DFT results

Task: estimate the HISS result for the (V_O + N) complex near the interface of an amorphous Al2O3 layer on ZnO(11-20) (distance from interface 1 into the amorphous Al2O3: 0.5 Å) (remark: one site in one model; a lower structure may be missing; includes a wider rearrangement of the stack; not checked against measurements).
Answer: binding energy (positive if bound) relative to a free N atom (charge +2 before and after) 1.17 eV and binding energy (positive if bound) relative to a free N atom (Fermi level at mid-gap of ZnO) 1.56 eV